At the PET-MAD-S 1.6 (machine-learned potential) level, Bi1 S18 Sb3 Si6 (#143) (remark: doubtful: the cell and its end members may not have kept one structure) shows an energy of mixing from Bi2Si3S9 and Sb2Si3S9 in the P63/m structure of 0.993 meV/atom.
According to LDA, Bi1 S9 Sb1 Si3 (#173) (remark: doubtful: it includes the strain energy of another functional's geometry) has an energy of mixing from Bi2Si3S9 and Sb2Si3S9 in the P63/m structure of 1.319 meV/atom.